Computed values

The reaction HfCp(OMe)3 → Hf(C5H5)(OMe)2* + OMe* (HfCp(OMe)3 = (cyclopentadienyl)trimethoxohafnium) at a full inhibitor layer of bis(dimethylamino)dimethylsilane (bound by SiMe2(NMe2)2 → SiC4H12N* + C2H6N*; 1.3 per nm²) on clean (110) facet of W (lateral cell area: 1.48 nm²) was studied in optB88-vdW//r²SCAN+rVV10 (remark: not checked against measurements; a spectator ligand has slipped on or left its metal; an unconfirmed saddle; the inhibitors move aside, over an unknown barrier), where its apparent barrier (transition state vs. separated reactants) equals 1.51 eV, its surface reaction barrier starting from the adsorbed state equals 2.30 eV and its shift of the transition-state energy by the inhibitor, inhibited less uninhibited surface, each at its best site equals 4.33 eV. The etch step (*CH2)(*O)2SiF + HF(g) + NH3(g) → (*CH2)(*O)SiF2 + *OH + NH3(g) (HF breaking the Si-O back bond, with NH3 as the proton's relay; CH2 in place of one of the site's O neighbours) on hydroxylated α-cristobalite SiO2(101) (4.9 OH/nm², single silanols) (periodic slab with a lateral area of 1.63 nm²) was studied in HSE06-D3(BJ)//r²SCAN+rVV10 (remark: r2SCAN+rVV10 missed its lab check on barriers), where its E(TS) − E(separated reactants) equals -0.31 eV and its reverse energy barrier ΔE‡ relative to an intermediate equals 0.13 eV. The reaction O-H* + AlMe3 → O-AlMe2* + CH4 (AlMe3 = trimethylaluminium) at a full inhibitor layer of bis(dimethylamino)dimethylsilane (bound by SiMe2(NMe2)2 + H* → SiC4H12N* + C2H7N; 1.8 per nm²) on non-crystalline Al2O3 with 7.2 surface OH groups per square nanometer (lateral cell area: 1.11 nm²) was studied in r²SCAN+rVV10 (remark: not checked against measurements; one patch of a glass that a learned potential made; the slab has a lower form), where its apparent barrier (transition state vs. separated reactants) equals -0.61 eV, its surface reaction barrier starting from the adsorbed state equals 1.09 eV, its shift of the transition-state energy by the inhibitor, inhibited less uninhibited surface, each at its best site equals 0.92 eV, its E(adsorbed products) − E(separated reactants) equals -2.63 eV and its overall reaction energy, separated reactants to separated products equals -2.41 eV. Within rev-vdW-DF2//r²SCAN+rVV10, the reaction O-H* + Hf(NMe2)4 → O-Hf(NMe2)3* + HNMe2 (Hf(NMe2)4 = tetrakis(dimethylamido)hafnium) at a full inhibitor layer of trimethoxy(propyl)silane (bound by Si(nPr)(OMe)3 + H* → SiC5H13O2* + CH4O; 2.0 per nm²) on non-crystalline TiO2 with 4.1 surface OH groups per square nanometer (lateral cell area: 1.46 nm²) (remark: not checked against measurements; from a constrained structure, not a true saddle; one patch of a glass that a learned potential made; other bonds change too; the top may be a constrained point on the way into the layer) is found to have an apparent barrier (transition state vs. separated reactants) of -0.11 eV, a surface reaction barrier starting from the adsorbed state of 0.69 eV and a shift of the transition-state energy by the inhibitor, inhibited less uninhibited surface, each at its best site of 1.65 eV. The reaction O-H* + HfCp2Me2 → O-Hf(C5H5)Me2* + CpH (HfCp2Me2 = bis(cyclopentadienyl)dimethylhafnium) at a full inhibitor layer of bis(dimethylamino)dimethylsilane (bound by SiMe2(NMe2)2 + H* → SiC4H12N* + C2H7N; 1.7 per nm²), less one molecule per cell, on amorphous HfO2 with 6.7 OH per nm² (1.19 nm² cell) was studied in r²SCAN+rVV10 (remark: not checked against measurements; from a constrained structure, not a true saddle; one patch of a glass that a learned potential made), where its apparent barrier (transition state vs. separated reactants) equals 0.72 eV, its surface reaction barrier starting from the adsorbed state equals 1.90 eV and its shift of the transition-state energy by the inhibitor, inhibited less uninhibited surface, each at its best site equals 0.75 eV. The reaction Ta(NMe2)5 → Ta(NMe2)4* + NMe2* (Ta(NMe2)5 = pentakis(dimethylamido)tantalum) on clean (110) facet of Mo (lateral cell area: 1.12 nm²) was studied in r²SCAN+rVV10 (remark: this method missed its lab check on barriers; the saddle covers only part of the step), where its apparent barrier (transition state vs. separated reactants) equals -1.21 eV. Within optB88-vdW//r²SCAN+rVV10, the reaction [C2H2N3]H* + Ru(EtCp)2 → [C2H2N3]Ru(EtCp)* + EtCpH (Ru(EtCp)2 = bis(ethylcyclopentadienyl)ruthenium) at a full inhibitor layer of 1,2,4-triazole (bound by triazole → C2H3N3*; 3.8 per nm²) on clean (0001) facet of Ru (lateral cell area: 1.57 nm²) (remark: not checked against measurements) is found to have an apparent barrier (transition state vs. separated reactants) of 1.46 eV, a surface reaction barrier starting from the adsorbed state of 2.42 eV, an E(adsorbed products) − E(separated reactants) of 1.21 eV and an overall reaction energy, separated reactants to separated products of 2.64 eV. Within rev-vdW-DF2//r²SCAN+rVV10, the reaction Ru(tmm)(CO)3 → Ru(tmm)(CO)2* + CO (Ru(tmm)(CO)3 = tricarbonyl(trimethylenemethane)ruthenium) at a full inhibitor layer of HCOOH (bound by HCOOH + NH2* → CHO2* + NH3; 4.3 per nm²) on amorphous Si3N4 with 4.3×10¹⁴ cm⁻² NH2 and 4.3×10¹⁴ cm⁻² NH (lateral cell area: 1.16 nm²) (remark: not checked against measurements; an unconfirmed saddle; its edge-sharing tetrahedra may be unusually reactive; one patch of a glass that a learned potential made; the slab has a lower form) is found to have an apparent barrier (transition state vs. separated reactants) of 1.21 eV, a surface reaction barrier starting from the adsorbed state of 1.75 eV and a shift of the transition-state energy by the inhibitor, inhibited less uninhibited surface, each at its best site of 0.23 eV. The reaction [C2H3O2]* + Ru(EtCp)2 → EtCp* + [C2H3O2]Ru(EtCp)* (Ru(EtCp)2 = bis(ethylcyclopentadienyl)ruthenium) at a full inhibitor layer of acetic acid (bound by AcOH → C2H3O2* + ½ H2; 5.6 per nm²) on bare TiN(100) (1.78 nm² cell) was studied in r²SCAN+rVV10 (remark: not checked against measurements; from a constrained structure, not a true saddle), where its apparent barrier (transition state vs. separated reactants) equals 4.39 eV and its surface reaction barrier starting from the adsorbed state equals 5.01 eV. The reaction Si-C + HF → Si-F + H-C of one molecule with one Si-C bond in a-SiC:H (42 at.% H, Si40C44H60) (single 1.9 Å bond chosen for low ETS, 4 C around the attacked Si and 4 Si around the leaving C, whose other bonds make 86°, 121° and 122° with this one) was studied in r²SCAN on r²SCAN+rVV10 geometries (remark: barely checked against measurements; the glass is a bond-switching model; probably about 0.2 eV too low, to judge by coupled cluster on molecules), where its energy of the transition state with respect to the separated reactants (free molecule and glass) equals 0.66 eV and its ETS − E(lowest state of the molecule beside the bond) equals 0.93 eV. Within rev-vdW-DF2 on r²SCAN+rVV10 geometries, the reaction Si-CH3 + CH3OH → Si-OCH3 + CH4 of one molecule with one Si-CH3 bond in organosilicate glass (SiCOH) with CH3/Si = 2/3 (Si27C18O45H54 model) (site selected as typical, Si–C distance 1.83 Å, first shell of 3 O and 1 C for the attacked Si, 3 H and 1 Si for the leaving C, Si–C–neighbor angles 109°, 111°, 112°) (remark: barely checked against measurements; the glass is a bond-switching model; probably about 0.2 eV too low, to judge by coupled cluster on molecules) is found to have an energy of the transition state with respect to the separated reactants (free molecule and glass) of 1.70 eV and an ETS − E(lowest state of the molecule beside the bond) of 2.04 eV. Within r²SCAN+rVV10, the reaction HfCl4 → HfCl3* + Cl* at a full inhibitor layer of diethyl sulfide (bound by Et2S → C4H9S* + ½ H2; 2.7 per nm²), less one molecule per cell, on clean (111) facet of Cu (lateral cell area: 1.48 nm²) (remark: not checked against measurements; the inhibitors move aside, over an unknown barrier) is found to have an apparent barrier (transition state vs. separated reactants) of -1.43 eV, a surface reaction barrier starting from the adsorbed state of 0.15 eV, a shift of the transition-state energy by the inhibitor, inhibited less uninhibited surface, each at its best site of -0.32 eV and an E(adsorbed products) − E(separated reactants) of -1.54 eV. The reaction Si-O + H2O → Si-OH + H-O of one molecule with one Si-O bond in amorphous MgSiO3 (mean over 3 typical bonds) was studied in PBE0-D3(BJ) on r²SCAN+rVV10 geometries (remark: barely checked against measurements; a learned potential made the glass; probably about 0.2 eV too low, to judge by coupled cluster on molecules; the search is unsure in glasses with a metal; at some sites the attacked bond doesn't fully break), where its energy of the transition state with respect to the separated reactants (free molecule and glass) equals 1.34 eV.